Computed values

Within ωB97X-D3(BJ), the gas-phase protolysis MnCp2 + HI → MnCpI + CpH is found to have an interatomic distance R(Mn-I) of the newly created bond in the first product of 2.52 Å, a Mayer bond index for the Mn-I bond formed in the first product of 1.06, a Hirshfeld charge q(Mn) in the first product of 0.36 e, a distance between the newly bonded H and C atoms in the second product of 1.11 Å and a H-C Mayer BO (bond formed, product 2) of 0.92.